BaCaLa2O5 in Immm by r²SCAN+D3(BJ)-ATM -> energy of formation -3.3 eV per atom